Simulation summary

[PBEsol on rescaled r2SCAN geometries] aluminium (Fm-3m, no. 225), free-standing [110] NW (diameter 0.46 nm), 3 atoms in one repeat length (remark: this method missed its lab check on elements' work functions): Φ = 4.48 eV
[PBEsol on rescaled r2SCAN geometries] trimolybdenum silicide (Pm-3n, no. 223), free-standing [111] NW (diameter 0.42 nm), 8 atoms per unit cell, composition Mo6Si2 (remark: this method missed its lab check on elements' work functions; partly reconstructed from the ideal cut; counted from a Fermi level inside its gap): Φ = 4.07 eV
[PBEsol on rescaled r2SCAN geometries] iridium (Fm-3m, no. 225), free-standing [111] NW (diameter 0.92 nm), 31 atoms in one repeat length (remark: this method missed its lab check on elements' work functions): Φ = 5.25 eV
[RPBE on rescaled r2SCAN geometries] tungsten monocarbide (P-6m2, no. 187), isolated 1.85 nm thick (0001) slab, 13 atomic layers, symmetric W termination (remark: this method missed its lab check on elements' work functions): Φ = 4.86 eV
[rev-vdW-DF2] NO/W(110), cell cross-section 1.14 nm^2 (remark: at best metastable in rev-vdW-DF2): electron work function at a surface coverage of 17.6 nm⁻² = 6.82 eV, layer-averaged Bader charge of the adsorbates at a surface density of 17.6 nm⁻² = -0.57 e
[r2SCAN+rVV10] W grown pseudomorphically on Re(0001), 3 monolayers: surface work function = 5.34 eV, d_min between first-ML atoms and substrate Re = 2.78 Å, Bader charge per atom in the first layer = 0.17 e, top-layer spin magnetic moment per atom (Hirshfeld, absolute value) = 0.00 μ_B, d-band center of the top layer relative to the Fermi level = 0.12 eV
[rev-vdW-DF2] H adatom overlayer on Si-terminated WSi2(112) (tetragonal phase), cell cross-section 1.24 nm^2 (remark: the surface itself rearranges; may be far too high, as forms that rebuild the surface were set aside): electron work function at a surface coverage of 23.3 nm⁻² = 4.64 eV, layer-averaged Bader charge of the adsorbates at a surface density of 23.3 nm⁻² = -0.56 e
[rev-vdW-DF2] (111) facet of Al3Sc, Al/Sc-terminated, with adsorbed NH3, cell cross-section 1.16 nm^2 (remark: at best metastable in rev-vdW-DF2; a forced packing, past saturation): electron work function at a surface coverage of 6.0 nm⁻² = 2.31 eV, layer-averaged Bader charge of the adsorbates at a surface density of 6.0 nm⁻² = -0.17 e
[r2SCAN+rVV10] bare Mo(110), full inhibitor layer of hexafluoroacetylacetone (enol) (bound by Hhfac → C5HO2F6* + ½ H2), 1.54 nm² cell, 2.6 molecules per nm²: workfunction = 5.13 eV
[rev-vdW-DF2] NH2 adsorbate layer on the Si termination of C49-TiSi2(021) (axis convention a < c < b), cell cross-section 1.36 nm^2: electron work function at a surface coverage of 7.4 nm⁻² = 3.23 eV, layer-averaged Bader charge of the adsorbates at a surface density of 7.4 nm⁻² = -0.76 e
[r2SCAN+rVV10] single Cu atom on suspended graphene with a hexavacancy (one C6 ring missing) whose 6 rim atoms are each saturated with one F, adsorbed state, 72-atom supercell of the sheet: work function of the atom-bearing side = 4.12 eV
[rev-vdW-DF2] (110) facet of CoAl, Al/Co-terminated, with adsorbed NH2, cell cross-section 0.91 nm^2: electron work function at a surface coverage of 9.9 nm⁻² = 2.59 eV, layer-averaged Bader charge of the adsorbates at a surface density of 9.9 nm⁻² = -0.67 e, electron work function at a surface coverage of 11.0 nm⁻² = 2.75 eV, layer-averaged Bader charge of the adsorbates at a surface density of 11.0 nm⁻² = -0.69 e, electron work function at a surface coverage of 13.2 nm⁻² = 2.16 eV, layer-averaged Bader charge of the adsorbates at a surface density of 13.2 nm⁻² = -0.64 e
[rev-vdW-DF2] an adlayer of SiH on Si-terminated TaSi2(10-12), 1.53 nm² cell: electron work function at a surface coverage of 0.7 nm⁻² = 4.89 eV, layer-averaged Bader charge of the adsorbates at a surface density of 0.7 nm⁻² = -0.21 e, electron work function at a surface coverage of 2.0 nm⁻² = 4.75 eV, layer-averaged Bader charge of the adsorbates at a surface density of 2.0 nm⁻² = -0.19 e, electron work function at a surface coverage of 3.9 nm⁻² = 4.62 eV, layer-averaged Bader charge of the adsorbates at a surface density of 3.9 nm⁻² = -0.20 e
[PBEsol on rescaled r2SCAN geometries] titanium monosilicide (Pnma, no. 62), isolated 0.91 nm thick (010) slab, 5 ML thick (remark: this method missed its lab check on elements' work functions): Φ = 3.98 eV
[r2SCAN+rVV10] clean TiN (100) facet, inhibitor layer of HCOOH (bound by HCOOH → CHO2* + ½ H2), grafting density 0.6 molecules/nm², 1.78 nm² simulation cell (remark: its electronic state is in doubt): workfunction = 2.98 eV
[r2SCAN meta-GGA] cobalt monosilicide (P213, no. 198), isolated 1.27 nm thick (111) slab, 20 atomic planes, top and bottom surfaces differ, upper one terminated by Co and cut 0.71 Å above the nearest underlying Si plane (remark: this method missed its lab check on elements' work functions; magnetic here, unlike the bulk, perhaps spuriously): average work function of the top and bottom surfaces = 4.87 eV
[rev-vdW-DF2] CH3 adlayer on the Si-terminated (10-11) surface of hexagonal MoSi2, cell cross-section 1.07 nm^2: electron work function at a surface coverage of 0.9 nm⁻² = 4.71 eV, layer-averaged Bader charge of the adsorbates at a surface density of 0.9 nm⁻² = -0.61 e, electron work function at a surface coverage of 2.8 nm⁻² = 4.36 eV, layer-averaged Bader charge of the adsorbates at a surface density of 2.8 nm⁻² = -0.63 e, electron work function at a surface coverage of 3.7 nm⁻² = 4.30 eV, layer-averaged Bader charge of the adsorbates at a surface density of 3.7 nm⁻² = -0.63 e
[r2SCAN+rVV10] bare cobalt(0001), full inhibitor layer of butanal (bound by butanal → C4H7O* + ½ H2), grafting density 6.1 molecules/nm², 1.47 nm² simulation cell: workfunction = 3.51 eV
[rev-vdW-DF2] layer of adsorbed acetylacetonate ligands on the Al/Ni-terminated NiAl(110) surface, 1.64 nm² cell, acac: acetylacetonate: electron work function at a surface coverage of 4.3 nm⁻² = 3.18 eV, layer-averaged Bader charge of the adsorbates at a surface density of 4.3 nm⁻² = -1.01 e
[rev-vdW-DF2] an adlayer of NH2 on Al-terminated RuAl(100), 1.07 nm² cell (remark: the surface itself rearranges): electron work function at a surface coverage of 9.3 nm⁻² = 3.07 eV, layer-averaged Bader charge of the adsorbates at a surface density of 9.3 nm⁻² = -0.84 e, electron work function at a surface coverage of 11.2 nm⁻² = 3.13 eV, layer-averaged Bader charge of the adsorbates at a surface density of 11.2 nm⁻² = -0.84 e, electron work function at a surface coverage of 13.0 nm⁻² = 2.79 eV, layer-averaged Bader charge of the adsorbates at a surface density of 13.0 nm⁻² = -0.84 e
[r2SCAN+rVV10] lone Ru atom on a free-standing graphene sheet with a 555777-type double vacancy, adsorbed state, 70-atom supercell of the sheet: work function of the atom-bearing side = 3.93 eV
[r2SCAN meta-GGA] elemental ruthenium (P63/mmc, no. 194), isolated 0.47 nm thick (10-10) slab, 4-atomic-layer slab, Ru-terminated on both sides with an unrelaxed first interlayer spacing of 0.78 Å (remark: this method missed its lab check on elements' work functions): Φ = 4.91 eV
[RPBE//r2SCAN+rVV10] initially clean Cu(100) after adsorption of 15.8 H atoms per nm², 1.01 nm^2 surface supercell (remark: a rebuilt layer, which a real surface needn't reach; r2SCAN+rVV10 missed its lab check on level shifts): electron work function = 4.51 eV, modification-induced work function change, ΔΦ = 0.17 eV
[r2SCAN+rVV10] pseudomorphic Co on Ni(100), 1 monolayer: surface work function = 4.50 eV, d_min between first-ML atoms and substrate Ni = 2.43 Å, Bader charge per atom in the first layer = 0.09 e, top-layer spin magnetic moment per atom (Hirshfeld, absolute value) = 2.03 μ_B, d-band center of the top layer relative to the Fermi level = -1.96 eV
[rev-vdW-DF2] atomic F adlayer on Ni/Si-terminated NiSi(111), cell cross-section 1.16 nm^2 (remark: the surface itself rearranges; at best metastable in rev-vdW-DF2; may be far too high, as forms that rebuild the surface were set aside): electron work function at a surface coverage of 14.7 nm⁻² = 6.87 eV, layer-averaged Bader charge of the adsorbates at a surface density of 14.7 nm⁻² = -0.82 e
[RPBE on rescaled PBEsol geometries] platinum (Fm-3m, no. 225), free-standing [100] NW (diameter 0.86 nm), 15 atoms in one repeat length (remark: this method missed its lab check on elements' work functions): Φ = 5.16 eV
[rev-vdW-DF2] adsorbed layer of OH on Si-terminated NiSi2(111), cell cross-section 1.15 nm^2: electron work function at a surface coverage of 0.9 nm⁻² = 4.69 eV, layer-averaged Bader charge of the adsorbates at a surface density of 0.9 nm⁻² = -0.80 e, electron work function at a surface coverage of 3.5 nm⁻² = 4.78 eV, layer-averaged Bader charge of the adsorbates at a surface density of 3.5 nm⁻² = -0.80 e, electron work function at a surface coverage of 5.2 nm⁻² = 4.68 eV, layer-averaged Bader charge of the adsorbates at a surface density of 5.2 nm⁻² = -0.80 e
[rev-vdW-DF2] adlayer of TiCp on Al-terminated γ-TiAl(110), cell cross-section 1.83 nm^2 (remark: the program warned about an electronic state): electron work function at a surface coverage of 4.4 nm⁻² = 3.64 eV, layer-averaged Bader charge of the adsorbates at a surface density of 4.4 nm⁻² = 0.30 e
[r2SCAN meta-GGA] copper dialuminide (I4/mcm, no. 140), free-standing [100] NW (diameter 0.43 nm), 6 atoms per unit cell, composition Al4Cu2 (remark: this method missed its lab check on elements' work functions; partly reconstructed from the ideal cut): Φ = 4.44 eV
[r2SCAN+rVV10] epitaxial Ru film lattice-matched in plane to bare W-terminated WC(0001), 2 monolayers: surface work function = 4.60 eV, d_min between first-ML atoms and substrate W = 2.73 Å, Bader charge per atom in the first layer = -0.20 e, top-layer spin magnetic moment per atom (Hirshfeld, absolute value) = 0.00 μ_B, d-band center of the top layer relative to the Fermi level = -1.35 eV
[rev-vdW-DF2] one Au atom on free-standing monolayer 1H-TaS2 with one S vacancy in the upper face, where it lands from above, in a periodic sheet of 47 atoms: work function of the atom-bearing side = 5.87 eV
[rev-vdW-DF2] single Ir atom on freestanding 1H-phase TaS2 monolayer with two S vacancies on opposite faces at nearest sites, adsorbed state, 46-atom supercell of the sheet: work function of the atom-bearing side = 5.84 eV